Calculations on NaScCu2P2 (P-3m1) with DFT-PBEsol yield a phonon-limited TCR at 300 K of 0.38 % per K.
Calculations on tetragonal SrCuN (P4$_{2}$/mmc) with r2SCAN+rVV10 yield a net magnetization of 0.0 μB/atom.
With r2SCAN+rVV10, we obtain for orthorhombic NbMo$_{2}$NiB$_{3}$ (Cmcm) a mean atomic volume of 10 Å³ per atom.
With r2SCAN+rVV10, we obtain for triclinic BeCN$_{2}$ (P1) a D$_{calc}$ of 2.30 g/cm³, an E$_{hull}$ (compound itself excluded from the hull) of -85 meV/atom and an energy of cohesion of 5.92 eV per atom.
Calculations on tetragonal CsNbMoO$_{6}$ (P4$_{1}$) with DFT (r2SCAN) yield a D$_{calc}$ of 4.83 g/cm³, an E$_{hull}$ (compound itself excluded from the hull) of 7 meV/atom and an energy of cohesion of 5.82 eV per atom.
Calculations on trigonal Nb$_{2}$BP$_{2}$ (P-3m1) with the learned potential PET-MAD, at its own relaxed structure and not DFT's yield a mean atomic volume of the MLFF-optimized structure of 14.19 Å³ per atom, a MLIP formation energy (MLIP-relaxed structures) of -0.362 eV per atom and a ΔE$_{MLIP}$ vs. competing phases (all phases MLIP-relaxed) of 602 meV/atom.
Calculations on orthorhombic Na$_{6}$MgCH$_{4}$I$_{8}$ (Pmm2) with hybrid DFT (HSE06) yield a computed band gap E$_{g}$ of 3.8 eV.
With r2SCAN+rVV10, we obtain for monoclinic ZrCBr (C2/m) a signed spin polarisation of the current (majority +, minority −) of 0.0 %, an rms Fermi velocity of 7.35 10⁵ m/s, a smallest unscreened plasma frequency for any polarisation direction of 0.52 eV, a resistivity scaling figure of merit ρ$_{0}$ × λ of 22.3 10⁻¹⁶ Ω m², a ρλ along the best axis of 13.1 10⁻¹⁶ Ω m² and a maximum plasma frequency over all directions of 5.38 eV.
With DFT (r2SCAN), we obtain for orthorhombic RbNa$_{2}$ (Imma) an E$_{f}$ of 0.0 eV per atom.
Calculations on tetragonal PdTeI (P4$_{2}$/mmc) with r2SCAN+rVV10 yield a mean atomic volume of 29 Å³ per atom.
With Boltzmann equation in PET-MAD (on a structure that the potential relaxed and DFT didn't), we obtain for CdSiP2 (P-4m2) (temperature: 300) a phonon mean free path at 50% cumulative lattice thermal conductivity at 300 K (BTE, machine-learning potential) of 60.0 nm.
Calculations on tetragonal ThFeAsN (P4/nmm) with DFT (r2SCAN) yield a net magnetization of 0.0 μB/atom.
Calculations on orthorhombic RbBaInAs$_{2}$ (Cmc2$_{1}$) with hybrid DFT (HSE06) yield a computed lowest direct bandgap of 0.70 eV, a D$_{calc}$ of 4.64 g/cm³ and an E$_{hull}$ (compound itself excluded from the hull) of 14 meV/atom.
With a fit to the RPA's screening (on r2SCAN's bands), we obtain for Ba2ZnF6 (Fm-3m) a range-separation parameter of the model dielectric function of 1.45 Å⁻¹.
With G0W0 with spin-orbit coupling, we obtain for Zn4In2O7 (P63/mmc) a computed band gap E$_{g}$ of 2.6 eV.
Calculations on cubic ordered TlI$_{0.25}$Br$_{0.75}$ (Im-3m) with r2SCAN+rVV10 yield a D$_{calc}$ of 7.60 g/cm³, an E$_{hull}$ (compound itself excluded from the hull) of 15 meV/atom and an energy of cohesion of 2.80 eV per atom.